Computed values

Q: What does PBEsol + Boltzmann transport with a constant mean free path give for hexagonal Ni2P (r2SCAN structure) (remark: not checked against measurements)?
A: The relative resistivity change in a transverse magnetic field (orbital effect, averaged over three axes, B times mean free path of 100 T nm) is 1.9 %, the relative resistivity change in a transverse magnetic field (orbital effect, averaged over three axes, B times mean free path of 1000 T nm) is 51 %, the orbital contribution to the longitudinal magnetoresistance at Bλ = 100 T nm, averaged over x, y and z is 0.95 % and the orbital contribution to the longitudinal magnetoresistance at Bλ = 1000 T nm, averaged over x, y and z is 20 %.

Q: What does hybrid DFT (HSE06) give for a Si dangling bond (backed by two Si and one Ge, a model of the Pb1 centre) near the interface of SiO2 on Si0.5Ge0.5(001) strained to Si (1.0 Å into the Si0.5Ge0.5 from interface 1) (remark: one site in one model; shallow levels aren't counted)?
A: The charge state with minimum formation energy at the Si0.5Ge0.5 VBM is 0.00 e and the q (E_F at Si0.5Ge0.5 CBM) is -1 e.

Q: What does optB88-vdW//rev-vdW-DF2 give for *Al(CH3)Cl → *Al(CH3) + *Cl on the Al/Ir-terminated IrAl(110) facet (remark: this method puts whole depositions too far uphill)?
A: The reaction energy relative to isolated adsorbed species, without coadsorbate interactions is 0.18 eV.

Task: estimate the LAK on r2SCAN geometries result for an O atom (bonded to 2 In, 1 Ga and 1 Zn; 3.56 Å from the defect) at interstitial H (charge -1; as a hydroxyl; nearest metals Ga at 2.3 Å, Zn at 2.5 Å, Ga at 2.6 Å, In at 2.8 Å and In at 2.8 Å) in amorphous oxide with a metal composition of In:Ga:Zn = 3:2:1 (remark: such values missed their lab check; a learned potential made the glass; metals trap two of the electrons, and in HSE06 such forms are almost never as stable as charge +1; includes a lasting rearrangement of the glass).
Answer: ¹⁷O quadrupolar coupling constant C_Q -1.58 MHz

Task: estimate the ωB97M-V//r2SCAN+rVV10 result for the enol tautomer of acetylacetone on pristine AlN(10-10) (coverage 1.08 per nm², intact) (remark: not checked against measurements; at best metastable, as a reacted form is lower in r2SCAN+rVV10).
Answer: electronic adsorption energy ΔE_ads, exothermic negative -3.58 eV

Task: estimate the PBE0-D3(BJ)//ωB97X-D3(BJ) result for the gas-phase dissociative electron attachment e⁻ + HfF(NMe2) → HfF⁻ + NMe2 (remark: not checked against measurements).
Answer: thermodynamic threshold (T = 0 K) 3.60 eV

Task: estimate the ωB97M(2)//PBE0-D3(BJ) result for the gas-phase reaction Li(NEtMe) → Li(NHMe) + C2H4 (remark: not checked against measurements).
Answer: enthalpy change of the reaction at 298 K 88.6 kJ/mol

Task: estimate the DFT (PBEsol) result for a (001) superlattice of rutile TiO2 and SnO2 (2 and 1 cation planes in turn, stress-free, space group P21/c) (remark: not checked against measurements; the rutile cell can't hold a distortion that may lower it).
Answer: min. optical phonon freq. at Γ (36 atoms/cell, no NAC) 62 1/cm and Gamma-point frequency of the top optical branch (36-atom cell, nonanalytic term omitted) 772 1/cm

Q: What does HSE06 on r2SCAN geometries give for 90° Shockley partial dislocation with an N interstitial in Si (Fd-3m) (Burgers vector 1/6⟨112⟩, line along ⟨110⟩, glide plane (111), core structure: glide set, with the single-period reconstruction, one defect per 15.4 Å of line) (remark: the same calculation in r2SCAN missed its lab check)?
A: The defect–dislocation binding energy for q = 0, positive for attraction is 2.28 eV, the defect–dislocation binding energy for q = +1, positive for attraction is 1.90 eV and the defect–dislocation binding energy for q = -1, positive for attraction is 2.47 eV.

Task: estimate the PBEsol on HSE06 geometries result for the vacancy-zirconium pair (VO–ZrSi) in alpha-quartz SiO2 (charge -1, spin 1/2, about C1 symmetry, nucleus: O with 2 Si at 1.59 to 1.68 Å, 3.81 Å from the atom with the most spin).
Answer: ¹⁷O isotropic hyperfine coupling constant -19.0 MHz, oxygen-17 anisotropic hyperfine constant b, defined by A∥ = a + 2b -1.83 MHz, C_Q(¹⁷O) -4.74 MHz and net unpaired spin inside the atomic Voronoi polyhedron 0.018 electrons

Task: estimate the LAK on r2SCAN geometries result for an In atom (bonded to 7 O at 2.18 to 2.42 Å) in In2O3 in the amorphous phase (defect-free, quenched sample 1) (remark: such values missed their lab check, which had only other elements; a learned potential made the glass).
Answer: nuclear quadrupole interaction constant C_Q(¹¹⁵In) -142 MHz

Q: What does DFT (r2SCAN) give for a Zn atom (bonded to 4 O; 3.10 Å from the defect) at an O vacancy holding two H (charge 0; as two H on metals; the missing O was bonded to 1 In and 2 Ga; nearest metals Ga at 1.8 Å, In at 2.1 Å, Ga at 2.5 Å, Zn at 3.3 Å and Ga at 3.4 Å) in amorphous oxide with a metal composition of In:Ga:Zn = 2:3:1 (remark: not checked against measurements; a learned potential made the glass; with the core hole its sign may differ)?
A: The initial-state ΔBE(Zn 1s) vs. the Zn mean in the defect-free film is -0.12 eV and the initial-state chemical shift of the Zn 1s XPS binding energy from the same atom's defect-free value is -0.03 eV.

Task: estimate the binary-encounter-Bethe (BEB) theory on Hartree-Fock orbitals with an ωB97M-V threshold result for gaseous AsEt3 (name: triethylarsine) (remark: not checked against measurements).
Answer: total cross section for ionization by electron impact at 10 eV 0.487 Å², total cross section for ionization by electron impact at 12 eV 1.27 Å², total cross section for ionization by electron impact at 15 eV 3.12 Å², total cross section for ionization by electron impact at 20 eV 7.70 Å², total cross section for ionization by electron impact at 30 eV 14.4 Å² and total cross section for ionization by electron impact at 50 eV 19.7 Å²

Task: estimate the r2SCAN + SOC result for Mg2Pb (Pnma) (r2SCAN structure, axes b < a < c).
Answer: ballistic conductance per unit area across the (111) plane 0.249 ×10¹⁵ S/m²

Task: estimate the ωB97M-V/SMD//B3LYP-D4 with no outer waters result for the uncharged aqueous species [BiF2(OH)(H2O)2] (distorted square pyramidal, singlet).
Answer: HOMO energy level (E_HOMO) -10.552 eV, E_LUMO (possibly a diffuse state) 0.797 eV, gas-to-solution transfer energy (continuum solvent model) -190.2 kJ/mol and magnitude of the dipole moment 14.67 D

Task: estimate the r2SCAN-D4/SMD//B3LYP-D4 result for the aqueous cleavage of the Ti-O bond of Ti(OH)3-OTi(OH)3 (a cluster model of TiO2) by F⁻ (3 further explicit waters, etchant at 1 mol/L, a path on which the metal first binds the new group) (remark: this method missed its lab check; the change with temperature is unreliable; the metal has fewer neighbors than in many solids, so may react far more easily than its film; the metal may hold too few waters; ωB97M-V's barriers on metals are below measured ones; forms with a further bridge, which can be much lower, were left out).
Answer: log10 of the pseudo-first-order Eyring rate constant per bond in s⁻¹ at 80 °C and 1 mol/L etchant 6.5

Q: What does rev-vdW-DF2 give for the dissociation of adsorbed AlH2I into adsorbed AlH2 and I on Mo(110)?
A: The stretched Al-I bond length in the TS geometry (bond breaking) is 3.55 Å, the magnitude of the imaginary vibrational wavenumber at the saddle point, slab kept rigid is 36 1/cm, the net Bader charge of the adsorbate at the transition state is -0.37 e and the ΔE_ZPE‡ for the forward reaction is -0.01 eV.

Q: What does r2SCAN+rVV10 give for one H2 molecule in SiOₓ glass (x = 1.75, simulated as Si40O70) (at one cell's bottleneck, in a ring of 8 Si and 7 O atoms, centred 2.58 Å from the nearest atom of the undisturbed glass, closest contact H to O 2.63 Å) (remark: the glass is a bond-switching model)?
A: The length of the jump through the saddle point is 4.1 Å, the maximum net host-atom displacement Δr_max for the jump is 0.0 Å, the single-hop migration barrier from the shallower site (coarser settings) is 0.21 eV and the migration energy E_m for that individual jump from its deeper side, computed with coarser settings is 0.21 eV.

Q: What does RPBE//r2SCAN+rVV10 give for the reaction SiH2(NEt2)2 → C8H21N2Si* + H* (by C-H scission; SiH2(NEt2)2 = bis(diethylamino)silane) on clean Ru(0001) (1.57 nm² cell) (remark: r2SCAN+rVV10 missed its lab check on barriers; a lower path may exist; other bonds change too)?
A: The energy of the transition state with respect to the separated reactants is -0.51 eV and the max ΔE‡ from a minimum on the path is 0.76 eV.

Q: What does DFT (r2SCAN) give for an O atom (bonded to 3 Ga; 3.26 Å from the defect) at an O vacancy holding one H (charge -1; as H on metal; the missing O was bonded to 3 Ga; nearest metals Ga at 1.6 Å, Ga at 1.8 Å, Ga at 2.1 Å, Ga at 3.4 Å and Ga at 3.4 Å) in amorphous Ga-Zn-O with Ga:Zn = 5:1 (remark: such values missed their lab check; a learned potential made the glass; metals trap two of the electrons, and in HSE06 such forms are almost never as stable as charge +1)?
A: The ¹⁷O quadrupolar coupling constant C_Q is 5.81 MHz and the η (EFG) is 0.28.

Q: What does hybrid DFT (HSE06) give for a phosphorus self-interstitial (P_i) in 3C-GaP (charge 0, spin 1/2, about Cs symmetry, nucleus: P with 1 P at 2.10 Å and 3 Ga at 2.31 to 2.41 Å, 2.1 Å from the atom with the most spin) (remark: the isotropic part lacks core polarization)?
A: The isotropic hfcc a(³¹P) is 6.06 MHz and the axial hyperfine parameter b of phosphorus-31 (with A∥ = a + 2b) is 53.2 MHz.

Q: What does DFT (PBEsol) give for zinc blende Al0.67Sc0.33N with Mg on 8.33% of the cation sites and Ti on 8.33% of the cation sites (stress-free, one quasi-random Al24Sc16Ti4Mg4N48 cell) (remark: not checked against measurements)?
A: The ΔE vs. wurtzite (B4) is 117.6 meV per formula unit.

Q: What does DFT (r2SCAN) give for an O atom (bonded to 1 In and 2 Ga; 3.58 Å from the defect) at an O vacancy holding two H (charge 0; as two H on metals; the missing O was bonded to 2 In and 2 Zn; nearest metals Zn at 1.8 Å, Zn at 2.0 Å, In at 2.2 Å, Ga at 3.4 Å and Ga at 3.5 Å) in a-InGaZnO4 (cooling rate 270 K/ps) (remark: such values missed their lab check; a learned potential made the glass; includes a lasting rearrangement of the glass)?
A: The ¹⁷O quadrupolar coupling constant C_Q is 4.28 MHz and the η (EFG) is 0.33.

Q: What does r2SCAN+rVV10 with PBEsol's Born charges and ε∞ give for Te-substituted anatase TiO2 (4 Te on Ti sites per 8 formula units) (one quasi-random cell, stress-free, space group P1, the ideal anatase cell's axes a ≤ b, single domain at 0 K and fixed strain) (remark: this method missed its lab check; the anatase cell is partly reconstructed; functionals give different forms of the anatase cell; the cell is polar, so this may be a frozen ferroelectric's response)?
A: The dielectric constant along c between fields of ±1 MV/cm is 36.4, the induced polarization at 1 MV/cm in the stiffer direction along the c axis is 2.94 μC cm⁻², the stored energy density at 1 MV/cm along c (stiffer field polarity) is 1.44 J/cm³, the change in c-axis polarization on applying 1 MV/cm along c with the softer polarity is 3.33 μC cm⁻² and the capacitive energy density at a c-axis field of 1 MV/cm (dielectrically softer polarity) is 1.72 J/cm³.

Q: What does HSE06 on r2SCAN geometries give for an Co atom dissolved interstitially in amorphous HfSiO4 (charge 0, mean over cells) (remark: not checked against measurements; a learned potential made the glass; charge or spin leaves the guest in some cells; an electronic state is unsure)?
A: The activation barrier for moving 10 Å from the ground-state site is 1.27 eV.

Task: estimate the ωB97X-D3(BJ) result for gaseous Ru(tBu-dad)⁻ (doublet, anion of: (1,4-di-tert-butyl-1,4-diazabutadiene)ruthenium).
Answer: ZPE 7.764 eV

Q: What does ωB97X-D3(BJ) give for the reactant complex of the gas-phase reaction HfCp2Cl2 + SiH(NH2)3 → HfHCp2Cl + SiCl(NH2)3 (singlet; second reactant: a molecular model of a hydride on nitride; surface modeled: silicon nitride)?
A: The entropy relative to the separated reactants at 298 K and 1 bar is -196.7 J/(mol K), the r(Hf–N) for the extra bond linking the two reactants is 2.37 Å, the Mayer bond order of the additional Hf–N bond between the two reactants is 0.49 and the Hirshfeld fragment charge (first reactant) is -0.15 e.

Q: What does r2SCAN+rVV10 give for a ferroelectric Pca2_1 Hf0.5Zr0.5O2(111) film sandwiched between Ru(0001) electrodes under short-circuit conditions (6 cation planes thick, ordered alloy, hcp Ru strained to fit the film, abrupt single-domain model, polarization counted from cubic fluorite, with 1/2 O removed and 1/2 N added for each outermost cation at its top interface, polarized toward the top interface) (remark: not checked against measurements)?
A: The out-of-plane polarization ratio P_mid-film/P_bulk is 94 %.

Q: What does scalar-relativistic PBE0 give for an isolated pair of neutral In and Xe atoms (lowest electronic state found, head-on collision, by centre-of-mass energy) (remark: not checked against measurements)?
A: The classical turning point at 1 eV is 2.639 Å, the classical turning point at 3 eV is 2.313 Å, the classical turning point at 10 eV is 1.944 Å, the classical turning point at 30 eV is 1.613 Å, the classical turning point at 100 eV is 1.273 Å and the classical turning point at 300 eV is 1.006 Å.

Task: estimate the DFT (r2SCAN) result for a Zn atom (bonded to 3 O; to 5 O without the defect; 2.44 Å from the defect) at interstitial H (charge -1; as a hydroxyl; nearest metals Zn at 2.3 Å, Zn at 2.4 Å, Zn at 2.5 Å, Zn at 2.7 Å and Zn at 2.9 Å) in amorphous In-Zn-O with In:Zn = 1:3 (remark: such values missed their lab check; a learned potential made the glass; it may ionize in a larger cell; metals trap two of the electrons, and in HSE06 such forms are almost never as stable as charge +1; includes a lasting rearrangement of the glass).
Answer: ⁶⁷Zn quadrupole coupling constant (C_Q) 22.3 MHz and η (EFG) 0.51

Task: estimate the ωB97X-D3(BJ) result for gaseous RuH(C2H5)(SiH3)Cp(CO).
Answer: permanent dipole moment 3.40 D

Task: estimate the DFT (r2SCAN) result for a missing ruthenium atom (VRu) in Ru2Al3 (I4/mmm) (remark: this method missed its lab check on diffusion in compounds; uses lower magnetic states in which it wasn't relaxed).
Answer: migration barrier perpendicular to the c axis 2.61 eV and Q⊥c (formation plus migration), stoichiometric crystal at 300 °C 4.71 eV